crystal & space group & system & theory & remark & work function Φ [eV] & measured \\
\hline
(0 1 0) ZrTiSi$_4$ surface & Amm2, No. 38 & 7.2 Å thick film & rVV10 & - & 4.5 & - \\
(11-20) O3-NaCoO$_2$ surface & R-3m, No. 166 & 7.2 Å thick film & DFT (PBEsol) & - & 3.3 & - \\
(11-20) Si$_3$C$_2$Sn surface & P3m1, No. 156 & 3.5 Å thick film & rev-vdW-DF2 & - & 4.5 & - \\
(0 0 1) B1 MnO surface & - & 11.1 Å thick film & DFT (PBE) & not the ground state & 3.1 & - \\
CoNiGeSi & P21 & (100) surface, 4.5 Å film & DFT (PBEsol) & - & 4.7 & - \\
Mo & Im-3m & (111) surface, 5.4 Å film & DFT (PBE) & - & 4.0 & work function = 4.3 eV (single crystal, (111) face, thermionic emission) \\
(1 0 0) In$_2$Ga$_3$As$_5$ surface & C2, No. 5 & 4.6 Å thick film & DFT (PBEsol) & - & 4.9 & - \\
(1 1 0) Li$_2$PdIn surface & F-43m, No. 216 & 8.9 Å thick film & DFT (PBEsol) & - & 4.0 & - \\
(0 1 0) HfTiN$_2$ surface & Pmmn, No. 59 & 4.4 Å thick film & DFT (PBE) & - & 2.8 & - \\
(0 1 0) orthorhombic NiGe surface & Pnma, No. 62 & 6.9 Å thick film & DFT (LDA) & - & 4.9 & - \\
(11-20) WSi$_3$C$_4$ surface & P3m1, No. 156 & 4.7 Å thick film & DFT (PBE) & - & 4.8 & - \\
TaHfSe$_4$ & P2/m, No. 10 & free-standing 2D crystal, number of layers: 2 & PBE+D3(BJ) & - & 4.8 & - \\
HfZrSe$_2$Te$_2$ & Pm, No. 6 & free-standing 2D crystal, number of layers: 2 & PBE+D3(BJ) & doubtful & 4.9 & - \\
(11-20) VSe surface & P6$_3$/mmc, No. 194 & 7.3 Å thick film & HSE03 & not the ground state; doubtful: this k-mesh is coarse for a metal & 4.2 & - \\
(1 0 0) WMoN$_2$ surface & Imm2, No. 44 & 4.3 Å thick film & DFT (PBEsol) & - & 4.3 & - \\
(0 1 0) FeB-type YNi surface & Pnma, No. 62 & 6.1 Å thick film & DFT (PBE) & - & 2.8 & - \\